Computed values

hexagonal F1 H1 La2 Te2 [P-6m2, #187]; PBEsol; polycrystalline shear modulus in the Voigt-Reuss-Hill approximation 43.65 GPa; polycrystalline Young's modulus (Hill) 108.8 GPa; elastic tensor component C11 131.8 GPa; elastic tensor component C12 50.83 GPa; elastic tensor component C13 41.08 GPa
ZnTiF6 [P-31c]; SevenNet-0 (machine-learned potential); polycrystalline shear modulus in the Voigt-Reuss-Hill approximation 26.46 GPa; polycrystalline Young's modulus (Hill) 59.10 GPa; elastic tensor component C11 50.31 GPa; elastic tensor component C12 3.24 GPa; elastic tensor component C13 12.36 GPa; elastic tensor component C33 86.37 GPa
trigonal Ba1 Hf1 O8 V2 [P-3m1, #164]; CHGNet 0.3.0 (machine-learned potential); polycrystalline shear modulus in the Voigt-Reuss-Hill approximation 19.32 GPa; polycrystalline Young's modulus (Hill) 51.26 GPa; elastic tensor component C11 94.96 GPa; elastic tensor component C12 53.08 GPa; elastic tensor component C13 27.41 GPa; elastic tensor component C33 60.20 GPa
Sc2Pt2Al [Immm], on the lattice of Sc2Co2Al; PET-OMat-S (machine-learned potential); polycrystalline shear modulus in the Voigt-Reuss-Hill approximation 62.74 GPa; polycrystalline Young's modulus (Hill) 173.2 GPa; Poisson's ratio (Hill) 0.380; longitudinal acoustic velocity (polycrystalline average) 5.550 km/s; polycrystalline shear wave velocity 2.439 km/s; θD from the mean sound velocity 325.6 K
trigonal Ag1 Cu8 [P-31m, #162]; EAM (force field); polycrystalline shear modulus in the Voigt-Reuss-Hill approximation 20.94 GPa; polycrystalline Young's modulus (Hill) 59.26 GPa; ΔE (vs. I4/mmm phase) 14.06 meV atom⁻¹; Poisson's ratio (Hill) 0.415; longitudinal acoustic velocity (polycrystalline average) 3.982 km/s; polycrystalline shear wave velocity 1.521 km/s
Na2Sb2SeS3 [R-3m]; PET-OMAD-S (machine-learned potential); polycrystalline shear modulus in the Voigt-Reuss-Hill approximation 23.62 GPa; polycrystalline Young's modulus (Hill) 59.17 GPa; highest Gamma-point phonon wavenumber of the calculated cell 241.4 cm^-1; Poisson's ratio (Hill) 0.253; longitudinal acoustic velocity (polycrystalline average) 4.140 km/s; polycrystalline shear wave velocity 2.381 km/s
LaGaO3 [Imma]; PBEsol; polycrystalline shear modulus in the Voigt-Reuss-Hill approximation 73.04 GPa; polycrystalline Young's modulus (Hill) 192.9 GPa; Poisson's ratio (Hill) 0.321; longitudinal acoustic velocity (polycrystalline average) 6.159 km/s; polycrystalline shear wave velocity 3.165 km/s
CdZn2S3 [P3m1]; PBEsol; polycrystalline shear modulus in the Voigt-Reuss-Hill approximation 26.36 GPa; polycrystalline Young's modulus (Hill) 70.33 GPa; elastic tensor component C11 109.9 GPa; elastic tensor component C12 49.87 GPa; elastic tensor component C13 46.60 GPa